Computed values

PBE+D2 run on ordered AlSb0.75As0.25 in P3m1, no. 156 (remark: doubtful: it includes the strain energy of another functional's geometry) finished: energy of formation = -0.16 eV/atom
vdW-DF-cx run on L10 FeNi in P4/mmm finished: energy of formation = -0.06 eV/atom
LDA run on ordered CdS0.25Se0.75 in Cm, no. 8 finished: energy of formation = -0.57 eV/atom
PBE run on cubic BaBiO3 in Fm-3m finished: energy of formation = -1.75 eV/atom
PBE+D3 run on ordered Cs0.5Rb0.5InBr0.5Cl2.5 in Imm2, no. 44 finished: energy of formation = -1.66 eV/atom
SevenNet-l3i5+D3(BJ) (machine-learned potential) run on HgBrI in P-4m2 finished: energy of formation = -0.59 eV/atom
PBE run on Ni6P17Pr6 in I-43m, no. 217 finished: energy of formation = -0.89 eV/atom
RPBE run on C15 ZrZn2 in Fd-3m (remark: doubtful: it includes the strain energy of another functional's geometry) finished: energy of formation = -0.37 eV/atom; vs measured: formation enthalpy -148 kJ/mol (298 K)